Computed values

Q: What does HSE06 ΔSCF on r²SCAN+rVV10 geometries give for a C atom (in C2H5; bonded to 3 H and C) of reacted C2H4 (turned into C2H5 (with H from the slab, on Si)) on H-terminated Si(100)-(2×1) (one H per dimer atom) (adsorption density 0.85 nm⁻²) (remark: other products may be lower)?
A: The core-level C 1s binding energy (from the vacuum level of the adsorbate-free surface, calibrated to one measured line) is 289.34 eV.

Q: What does r²SCAN ΔSCF on r²SCAN+rVV10 geometries give for a C atom (bonded to 3 H and N; one of 4 alike) of gaseous bis(1-dimethylamino-2-propoxo)nickel (Ni(dmap)2) (isolated molecule) (remark: its lab check passed, but lacked some of these elements)?
A: The core-level C 1s binding energy (from the vacuum level, calibrated to one measured line) is 291.03 eV, the core-level C 1s binding-energy shift (relative to C bonded to 4 H in gaseous CH4) is 0.19 eV, the initial-state part of the C 1s shift (relative to C bonded to 4 H in gaseous CH4) is 1.10 eV and the final-state (screening) part of the C 1s shift (relative to C bonded to 4 H in gaseous CH4) is -0.91 eV.

Task: estimate the PBEsol ΔSCF on r²SCAN+rVV10 geometries result for a C atom (in C6H19AlN3; bonded to 3 H and N; C-N 1.44 Å; one of 4 alike) of reacted Al(NMe2)3 (turned into C6H19AlN3 (with H from the slab, on O)) on (101)-oriented α-cristobalite SiO₂ with a single-silanol surface concentration of 4.9 × 10¹⁴ cm⁻² (adsorption density 0.61 nm⁻²) (remark: its lab check passed, but had no case like this; other products may be lower).
Answer: core-level C 1s binding energy (from the vacuum level of the adsorbate-free surface, calibrated to one measured line) 291.14 eV

Task: estimate the PBEsol ΔSCF on r²SCAN+rVV10 geometries result for a C atom (bonded to H and 2 C; one of 5 alike) of intact adsorbed aniline on bare monoclinic HfO2(-111) (coverage 0.76 per nm²) (remark: its lab check passed, but had no case like this).
Answer: core-level C 1s binding energy (from the vacuum level of the adsorbate-free surface, calibrated to one measured line) 290.02 eV

Q: What does RPBE ΔSCF on r²SCAN+rVV10 geometries give for a C atom (bonded to H, C and N) of intact adsorbed pyridine on clean C54-TiSi₂(001) (adsorption density 0.64 nm⁻²) (remark: its lab check passed, but had no case like this; the thin slab distorts; the surface is metastable, as it has a lower form)?
A: The core-level C 1s binding energy (from the Fermi level, calibrated to one measured line) is 284.74 eV.

Q: What does r²SCAN ΔSCF on r²SCAN+rVV10 geometries give for a C atom (in C2H6N; bonded to 3 H and N; one of 2 alike) of the adsorbed product of the step Hf(NMe2)4 → Hf(NMe2)3* + NMe2* on clean TiN(100) slab (adsorption density 0.86 nm⁻²) (remark: its lab check passed, but had no case like this; the program warned about the relaxation's electronic state; the product may have lower forms; the hole is probably overscreened in this small cell)?
A: The core-level C 1s binding energy (from the Fermi level, calibrated to one measured line) is 286.21 eV.

Task: estimate the PBEsol ΔSCF on r²SCAN+rVV10 geometries result for a C atom (bonded to 3 H and C; one of 3 alike) of intact adsorbed AlEt3 on bare NiAl(110) (coverage 1.08 per nm²) (remark: its lab check passed, but had no case like this; the hole is probably overscreened in this small cell; a charge-transfer final state, so the main line may lie higher).
Answer: core-level C 1s binding energy (from the Fermi level, calibrated to one measured line) 284.49 eV

Q: What does HSE06 ΔSCF on r²SCAN+rVV10 geometries give for a C atom (bonded to 3 H and N; one of 8 alike) of intact adsorbed Ti(NMe2)4 on clean MgO(100) slab (adsorption density 0.71 nm⁻²) (remark: its lab check passed, but had no case like this)?
A: The core-level C 1s binding energy (from the vacuum level of the adsorbate-free surface, calibrated to one measured line) is 290.13 eV.

Q: What does PBEsol ΔSCF on r²SCAN+rVV10 geometries give for a C atom (in C2H6Si; bonded to 3 H and Si, and to Mo of the surface) of the adsorbed product of the step SiMe3* → SiMe2* + Me* (earlier: SiMe3(NMe2) dissociates at its bond to NMe2) on bare Mo(110) (coverage 0.89 per nm²) (remark: its lab check passed, but had no case like this; the product may have lower forms)?
A: The core-level C 1s binding energy (from the Fermi level, calibrated to one measured line) is 284.03 eV.

Q: What does r²SCAN ΔSCF on r²SCAN+rVV10 geometries give for a C atom (bonded to 2 H, C and Al) of intact adsorbed AlEt3 on adsorbate-free Ru (0001) facet (adsorption density 0.99 nm⁻²) (remark: its lab check passed, but had no case like this; partly dissociated, with a bond stretched by over 18%)?
A: The core-level C 1s binding energy (from the Fermi level, calibrated to one measured line) is 283.43 eV.

Q: What does LAK ΔSCF on r²SCAN geometries give for an added C atom (bonded to 1 N at 1.37 Å and 5 Ti at 2.08 to 2.24 Å; in the electrode's outer plane) at C on O's site (in the electrode's outer plane) in a stack of TiN(001)/a-HfO₂/TiN(001) MIM structure with 5.2 added oxygen atoms per nm² (remark: atoms' shifts narrowly missed their lab check; one small model of the interface; the stack has a lower, rebuilt form; includes a wider rearrangement of the stack; atoms move off their sites; the oxide's binding energies are probably too high)?
A: The core-level C 1s binding energy (from the Fermi level, calibrated to one measured line) is 283.34 eV.

Task: estimate the PBEsol ΔSCF on r²SCAN+rVV10 geometries result for a C atom (in C6O6W; bonded to O and W; 1.7 Å above the adsorbate-free surface's top heavy atom; one of 4 alike) of reacted W(CO)6 (inserted into a surface Si-N bond) on amorphous Si3N4 with 4.3 NH2 and 4.3 NH per nm² (coverage 0.86 per nm²) (remark: its lab check passed, but had no case like this; one small patch, and a learned potential made the glass; the surface is metastable, as it has a lower form; other products may be lower).
Answer: core-level C 1s binding energy (from the vacuum level of the adsorbate-free surface, calibrated to one measured line) 290.38 eV

Task: estimate the PBEsol ΔSCF on r²SCAN+rVV10 geometries result for a C atom (bonded to 2 C, and to 3 W of the surface; one of 2 alike) of intact adsorbed 3-hexyne on adsorbate-free W (110) facet (adsorption density 0.88 nm⁻²) (remark: its lab check passed, but had no case like this).
Answer: core-level C 1s binding energy (from the Fermi level, calibrated to one measured line) 284.27 eV

Task: estimate the r²SCAN ΔSCF on r²SCAN+rVV10 geometries result for a C atom (in C8H10O2Ru; bonded to 2 H, C and Ru; one of 2 alike) of the adsorbed product of the step Ru(dmbd)(CO)3 → Ru(dmbd)(CO)2* + CO* (dmbd = 2,3-dimethylbutadiene) on adsorbate-free Pt (111) facet (adsorption density 0.94 nm⁻²) (remark: its lab check passed, but had no case like this; the program warned about the relaxation's electronic state; the product may have lower forms).
Answer: core-level C 1s binding energy (from the Fermi level, calibrated to one measured line) 283.31 eV

Task: estimate the PBEsol ΔSCF on r²SCAN+rVV10 geometries result for a C atom (in CH3In; bonded to 3 H and In) of reacted InMe3 (split into CH3In (on Rh) and 2 × CH3 (on Rh)) on adsorbate-free Rh (111) facet (adsorption density 1.01 nm⁻²) (remark: its lab check passed, but had no case like this; other products may be lower; a charge-transfer final state, so the main line may lie higher).
Answer: core-level C 1s binding energy (from the Fermi level, calibrated to one measured line) 283.82 eV

Q: What does RPBE ΔSCF on r²SCAN+rVV10 geometries give for a C atom (bonded to 2 H, N and C; one of 2 alike) of gaseous pyrrolidine (isolated molecule)?
A: The core-level C 1s binding energy (from the vacuum level, calibrated to one measured line) is 291.11 eV and the core-level C 1s binding-energy shift (relative to C bonded to 4 H in gaseous CH4) is 0.27 eV.

Task: estimate the HSE06 ΔSCF on r²SCAN+rVV10 geometries result for a C atom (bonded to H and 2 C; one of 3 alike) of gaseous tris(acetylacetonato)indium (In(acac)3) (free gas-phase molecule) (remark: its lab check passed, but lacked some of these elements).
Answer: core-level C 1s binding energy (from the vacuum level, calibrated to one measured line) 289.41 eV and core-level C 1s binding-energy shift (relative to C bonded to 4 H in gaseous CH4) -1.43 eV

Q: What does r²SCAN ΔSCF on r²SCAN+rVV10 geometries give for a C atom (in a molecule with no bond to the surface; bonded to H, N and C; one of 2 alike) of intact adsorbed pyrrole on a-Al₂O₃ (7.2 OH/nm²) (adsorption density 0.90 nm⁻²) (remark: one small patch, and a learned potential made the glass; the surface is metastable, as it has a lower form; a bond of the surface opens)?
A: The core-level C 1s binding energy (from the vacuum level of the adsorbate-free surface, calibrated to one measured line) is 289.74 eV.

Task: estimate the PBEsol ΔSCF on r²SCAN+rVV10 geometries result for a C atom (in C4H12NSi; bonded to 3 H and N; one of 2 alike) of reacted SiMe2(NMe2)2 (split into C4H12NSi (on Al and N) and C2H6N (on Al)) on clean AlN(101̄0) slab (adsorption density 1.08 nm⁻²) (remark: its lab check passed, but had no case like this; other products may be lower).
Answer: core-level C 1s binding energy (from the vacuum level of the adsorbate-free surface, calibrated to one measured line) 290.93 eV

Task: estimate the r²SCAN ΔSCF on r²SCAN+rVV10 geometries result for a C atom (bonded to 3 H and C; one of 2 alike) of intact adsorbed tricarbonyl(2,3-dimethylbutadiene)ruthenium on clean RuAl(110) slab (adsorption density 1.00 nm⁻²) (remark: its lab check passed, but had no case like this; at best metastable, as a reacted form is lower; the hole is probably overscreened in this small cell; a charge-transfer final state, so the main line may lie higher).
Answer: core-level C 1s binding energy (from the Fermi level, calibrated to one measured line) 284.79 eV

Task: estimate the PBEsol ΔSCF on r²SCAN+rVV10 geometries result for a C atom (bonded to 3 H and C; C-C 1.53 Å; one of 2 alike) of intact adsorbed AlEt3 on uncovered (111) face of CoSi₂ with a terminal silicon–cobalt–silicon trilayer (adsorption density 0.91 nm⁻²) (remark: its lab check passed, but had no case like this; at best metastable, as a reacted form is lower).
Answer: core-level C 1s binding energy (from the Fermi level, calibrated to one measured line) 283.99 eV

Q: What does RPBE ΔSCF on r²SCAN+rVV10 geometries give for a C atom (bonded to H, N and 2 C; one of 2 alike) of intact adsorbed SiH3(NiPr2) on adsorbate-free Cu (111) facet (adsorption density 1.14 nm⁻²) (remark: its lab check passed, but had no case like this; at best metastable, as a reacted form is lower; the hole is probably overscreened in this small cell)?
A: The core-level C 1s binding energy (from the Fermi level, calibrated to one measured line) is 285.68 eV.

Q: What does PBEsol ΔSCF on r²SCAN+rVV10 geometries give for a C atom (bonded to 3 H and N; one of 5 alike) of intact adsorbed HfCp(NMe2)3 on bare monoclinic-phase ZrO₂ (1̄11) substrate (adsorption density 0.75 nm⁻²) (remark: its lab check passed, but had no case like this)?
A: The core-level C 1s binding energy (from the vacuum level of the adsorbate-free surface, calibrated to one measured line) is 290.22 eV.

Q: What does RPBE ΔSCF on r²SCAN+rVV10 geometries give for a C atom (in C14H17Ru; bonded to 3 C and Ru) of reacted Ru(EtCp)2 (split into C14H17Ru (on Ir) and H (on Ir)) on adsorbate-free Ir (111) facet (adsorption density 0.98 nm⁻²) (remark: its lab check passed, but had no case like this; other products may be lower)?
A: The core-level C 1s binding energy (from the Fermi level, calibrated to one measured line) is 284.73 eV.